{"compound": "Ni3Al5", "space_group": "C2/m", "system": "+1.5% biaxial strain in the (001) plane", "method": "DFT-r2SCAN", "maximum first-shell bond length around nickel [Å]": 2.850, "lattice strain Δd/d0 of the (001) planes [%]": -1.141}
{"compound": "FePtNi14", "space_group": "Amm2, #38", "method": "MACE-MPA-0 (machine-learned potential)", "bulk modulus K [GPa]": 212}
{"compound": "NbAl6", "space_group": "C2/m, #12", "system": "uniaxially strained by -1.6% along [001]", "method": "PBEsol+DMFT", "long-time d-shell moment in the paramagnet (maximum over sites) [μB]": 0.091, "largest instantaneous d-electron local moment [μB]": 1.739, "ratio of the quasiparticle effective mass to the band mass": 1.040}
{"compound": "Sc4AgNi2Zn", "space_group": "R-3m, #166", "method": "DFT-PBEsol", "remark": "without LO-TO splitting", "highest-frequency Γ mode without LO–TO splitting [1/cm]": 245}
{"compound": "Co2B", "space_group": "I4/mcm", "system": "no spin", "method": "PBEsol+SOC", "electronic density of states near the Fermi level (within about 0.4 eV) [states/eV per atom]": 1.580, "energy relative to the ferromagnetically initialized state [meV per Co atom]": 55.92}
{"compound": "Si5C", "space_group": "P2/m, #10", "system": "(001) in-plane biaxial strain of -0.75%", "method": "DFT-r2SCAN", "volume [Å³ per atom]": 16}
{"compound": "Co3Pd", "space_group": "P63/mmc, #194", "system": "FM", "method": "DFT-r2SCAN", "E_form [eV atom⁻¹]": 0.0}
{"compound": "Pb5MgSeTe5", "space_group": "P3m1, #156", "method": "GFN1-xTB (tight binding)", "VRH shear modulus G [GPa]": 25.92, "VRH-averaged elastic modulus E [GPa]": 69.79, "elastic constant C11 [GPa]": 103.9, "elastic constant C12 [GPa]": 60.02, "elastic constant C13 [GPa]": 64.60, "elastic constant C33 [GPa]": 96.07}